Computed values

r2SCAN on r2SCAN+rVV10 geometries predicts that an F atom (in F3Mo; bonded to Mo; accepting an H bond from O; one of 3 alike) of the adsorbed product of the step O-H* + (O)2MoF4* → (O)3MoF3* + HF (earlier: MoF6 binds at O-H and loses F as HF, then the grafted group loses F as HF to another O-H) on hydroxylated alpha-phase Al2O3 (0001) with 15.3 × 10¹⁴ bridging OH groups per cm² (coverage 0.73 per nm²) (remark: the product may have lower forms) has an initial-state Bader charge of F (no core hole) of -0.68 e, a QTAIM charge of F in the presence of the core hole, including the hole's charge of 0.01 e, an extra electrons in the adsorbate's Bader volumes with the core hole relative to the ground state (overestimate of charge transfer) of 0.40 and a highest minus lowest initial-state F 1s core-level shift (CLS) among like atoms of 0.31 eV.